Calculated properties

Calculations on hexagonal intermetallic SrIn2 in P6/mmm with r2SCAN yield a bulk modulus of 27 GPa. With PET-OMat-S (machine-learned potential), we obtain for monoclinic hafnium zirconium molybdenum nitride Hf2ZrMoN4 in P2/m a bulk modulus of 262 GPa. Calculations on orthorhombic hafnium tantalum niobium nitride HfTaNb2N4 in Pmm2 with PET-OMat-S (machine-learned potential) yield a bulk modulus of 315 GPa. With PBE, we obtain for trigonal magnesium cadmium zinc telluride MgCdZn2Te4 in P3m1 a bulk modulus of 38 GPa. With WC, we obtain for half-Heusler FeSbTa a bulk modulus of 192 GPa. Calculations on Sn4Ge3Si5 in Cm with SevenNet-l3i5 (machine-learned potential) yield a bulk modulus of 55 GPa. Calculations on In5Ga3Se8 in P3m1 with PET-OMAD-S+D3(BJ) (machine-learned potential) yield a bulk modulus of 37 GPa. With PET-OMat-S (machine-learned potential), we obtain for monoclinic intermetallic WMo2Pt6 in C2/m a bulk modulus of 267 GPa. With r2SCAN, we obtain for trigonal scandium gallium nitride ScGa2N3 in P3m1 a bulk modulus of 171 GPa. With PBE, we obtain for rock-salt NY in Fm-3m a bulk modulus of 159 GPa. With PBEsol, we obtain for orthorhombic intermetallic W3Ta3PtAg in Pmmm a bulk modulus of 256 GPa. With PET-OMat-S (machine-learned potential), we obtain for rhombohedral ordered RuSn0.75Si0.25 in R3 a bulk modulus of 150 GPa. Experiment gives ITl (Cmcm) a bulk modulus of 17.1 GPa. With AM05, we obtain for rock-salt ITl a bulk modulus of 18 GPa. With PBE, we obtain for trigonal AlGa2P2Sb in P3m1 a bulk modulus of 62 GPa. Calculations on cubic intermetallic LiGa in Fd-3m with PET-MAD-S 1.6 (machine-learned potential) yield a bulk modulus of 48 GPa. With PET-OMAD-S (machine-learned potential), we obtain for orthorhombic palladium silicide PdSi4 in Ccce a bulk modulus of 129 GPa. In the lab, CSi (F-43m) shows a bulk modulus of 224 GPa (β (cubic)). Calculations on 3C-CSi with PBEsol yield a bulk modulus of 221 GPa. With SevenNet-0 (machine-learned potential), we obtain for MgZn5S3Se3 in P3m1 a bulk modulus of 59 GPa. With PET-OMat-S (machine-learned potential), we obtain for cubic intermetallic RuTi in Pm-3m (keeping the RuAl lattice) a bulk modulus of 284 GPa. Calculations on L10 PdPt with PBE yield a bulk modulus of 211 GPa. With PET-OMAD-S (machine-learned potential), we obtain for rhombohedral yttrium scandium gallium nitride Y2Sc2GaN5 in R3m a bulk modulus of 185 GPa. Measurements on ThS (Fm-3m) find a bulk modulus of 145 GPa (powder, isothermal, static compression). With r2SCAN, we obtain for ThS in Fm-3m a bulk modulus of 124 GPa. Calculations on K2CuAsCl6 in Fm-3m with PBEsol yield a bulk modulus of 40 GPa. Calculations on monoclinic zirconium niobium oxide ZrNbO4 in P2_1 with SevenNet-0 (machine-learned potential) yield a bulk modulus of 144 GPa. Calculations on trigonal hafnium tantalum niobium nitride Hf2TaNbN4 in P3m1 (ordered P3m1 structure with 10% unlike-atom pairs) with PET-MAD-S 1.6 (machine-learned potential) yield a bulk modulus of 245 GPa. With LDA, we obtain for SiSn in P-6m2 a bulk modulus of 66 GPa. Experiment gives BN (cubic, F-43m) a bulk modulus of 370 GPa. Calculations on BN in P-6m2 with rev-vdW-DF2 yield a bulk modulus of 140 GPa. Calculations on trigonal ordered Hg0.25Zn0.75Se in P3m1 with r2SCAN yield a bulk modulus of 60 GPa. Calculations on Hg4SSe3 in P3m1 with PBEsol yield a bulk modulus of 53 GPa. With SevenNet-l3i5 (machine-learned potential), we obtain for PbHfO2S in P4/mmm (at 3 GPa) a bulk modulus of 128 GPa. Calculations on cubic tin bromide SnBr4 in P-43m with PET-OMat-S+D3(BJ) (machine-learned potential) yield a bulk modulus of 6 GPa. Measurements on CNb (Fm-3m) find a bulk modulus of 296 GPa. Calculations on rock-salt CNb in Fm-3m with PBEsol yield a bulk modulus of 321 GPa.